| formula | space group | system | functional | result |
|---|---|---|---|---|
| HgInAsSe | R3m | As on Se's site, in the growth that favours it most | r2SCAN+rVV10 with HSE06 band edges | formation energy in the +1 charge state with the Fermi level at the valence band maximum 1.00 eV; formation energy in the 0 charge state with the Fermi level at the valence band maximum 0.79 eV; formation energy in the -1 charge state with the Fermi level at the valence band maximum 0.81 eV |
| potassium thioarsenate | Pnma | (011) face, outermost layer S, subsurface KS | r2SCAN+rVV10 | direction-averaged surface stress (tensile positive) -0.1 N/m |